Simulation summary

Compound; Symmetry; Functional; Result
Ti11Co4In9; Cmmm; r2SCAN; "electric field gradient Vzz at Co 2.83 ×10²¹ V/m²; cobalt electric field gradient (EFG) asymmetry parameter 0.39; abs(CQ) for Co 28.8 MHz; highest NQR transition frequency for Co 6.07 MHz"
CuV2Se2S2; F-43m, No. 216; r2SCAN; "electric field gradient Vzz at V -0.89 ×10²¹ V/m²; vanadium electric field gradient (EFG) asymmetry parameter 0.00; abs(CQ) for V 1.12 MHz; highest NQR transition frequency for V 0.239 MHz; electric field gradient Vzz at Se 1.30 ×10²¹ V/m²; selenium electric field gradient (EFG) asymmetry parameter 0.00"
Na2LuF6; P1, No. 1; r2SCAN; "electric field gradient Vzz at Lu -9.56 ×10²¹ V/m²; lutetium electric field gradient (EFG) asymmetry parameter 0.79; abs(CQ) for Lu 807 MHz; highest NQR transition frequency for Lu 161 MHz"
Zr2Cu3Al; P6_3/mmc, No. 194; r2SCAN; "electric field gradient Vzz at Zr 0.39 ×10²¹ V/m²; zirconium electric field gradient (EFG) asymmetry parameter 0.00; abs(CQ) for Zr 1.65 MHz; highest NQR transition frequency for Zr 0.496 MHz; electric field gradient Vzz at Cu 0.56 ×10²¹ V/m²; copper electric field gradient (EFG) asymmetry parameter 0.46"
Gd3NiGa5; P-62m, No. 189; r2SCAN; "electric field gradient Vzz at Gd -10.3 ×10²¹ V/m²; gadolinium electric field gradient (EFG) asymmetry parameter 0.04; abs(CQ) for Gd 315 MHz; highest NQR transition frequency for Gd 158 MHz; electric field gradient Vzz at Ni 3.10 ×10²¹ V/m²; nickel electric field gradient (EFG) asymmetry parameter 0.02"
ZrRuAu2; P4/mmm; r2SCAN; "electric field gradient Vzz at Zr 1.59 ×10²¹ V/m²; zirconium electric field gradient (EFG) asymmetry parameter 0.00; abs(CQ) for Zr 6.75 MHz; highest NQR transition frequency for Zr 2.02 MHz; electric field gradient Vzz at Ru -7.15 ×10²¹ V/m²; ruthenium electric field gradient (EFG) asymmetry parameter 0.00"
Bi3SbS6; Cmc2_1, No. 36; r²SCAN+rVV10; "electric field gradient Vzz at Sb -15.3 ×10²¹ V/m²; antimony electric field gradient (EFG) asymmetry parameter 0.33; abs(CQ) for Sb 201 MHz; highest NQR transition frequency for Sb 59.2 MHz"
CaCF; C2/m; r2SCAN; "electric field gradient Vzz at Ca 0.45 ×10²¹ V/m²; calcium electric field gradient (EFG) asymmetry parameter 0.96; abs(CQ) for Ca 0.443 MHz; highest NQR transition frequency for Ca 0.086 MHz; electric field gradient Vzz at C -6.43 ×10²¹ V/m²; carbon electric field gradient (EFG) asymmetry parameter 0.03"
LaFe2C2; Fddd, No. 70; r2SCAN; "electric field gradient Vzz at C 1.43 ×10²¹ V/m²; carbon electric field gradient (EFG) asymmetry parameter 0.39"
NaAgSnI4; Imma, No. 74; r²SCAN+rVV10; "electric field gradient Vzz at Na 0.29 ×10²¹ V/m²; sodium electric field gradient (EFG) asymmetry parameter 0.39; abs(CQ) for Na 0.721 MHz; highest NQR transition frequency for Na 0.369 MHz; electric field gradient Vzz at Ag -2.67 ×10²¹ V/m²; silver electric field gradient (EFG) asymmetry parameter 0.73"
Eu2AgSi3; Fddd, No. 70; r2SCAN; "electric field gradient Vzz at Ag 14.2 ×10²¹ V/m²; silver electric field gradient (EFG) asymmetry parameter 0.04"
C16H10N2OS; P-1, No. 2; r²SCAN+rVV10; "electric field gradient Vzz at O 20.1 ×10²¹ V/m²; oxygen electric field gradient (EFG) asymmetry parameter 0.66; abs(CQ) for O 12.4 MHz; highest NQR transition frequency for O 3.48 MHz; electric field gradient Vzz at S -19.5 ×10²¹ V/m²; sulfur electric field gradient (EFG) asymmetry parameter 0.91"
Nb2Ru3In2; R-3m; r2SCAN; "electric field gradient Vzz at Nb 9.44 ×10²¹ V/m²; niobium electric field gradient (EFG) asymmetry parameter 0.00; abs(CQ) for Nb 73.1 MHz; highest NQR transition frequency for Nb 12.2 MHz; electric field gradient Vzz at In -6.71 ×10²¹ V/m²; indium electric field gradient (EFG) asymmetry parameter 0.00"
LiAg2VS4; I-42m; r2SCAN; "electric field gradient Vzz at V 1.46 ×10²¹ V/m²; vanadium electric field gradient (EFG) asymmetry parameter 0.00; abs(CQ) for V 1.83 MHz; highest NQR transition frequency for V 0.392 MHz; electric field gradient Vzz at S -3.03 ×10²¹ V/m²; sulfur electric field gradient (EFG) asymmetry parameter 0.04"
SmMo6S8; R-3; r2SCAN; "electric field gradient Vzz at Mo 3.37 ×10²¹ V/m²; molybdenum electric field gradient (EFG) asymmetry parameter 0.98; abs(CQ) for Mo 1.79 MHz; highest NQR transition frequency for Mo 0.475 MHz"
BaCaV2O7; Pnma; r2SCAN; "electric field gradient Vzz at Ba 8.80 ×10²¹ V/m²; barium electric field gradient (EFG) asymmetry parameter 0.70; abs(CQ) for Ba 50.2 MHz; highest NQR transition frequency for Ba 27.1 MHz; electric field gradient Vzz at Ca 4.19 ×10²¹ V/m²; calcium electric field gradient (EFG) asymmetry parameter 0.51"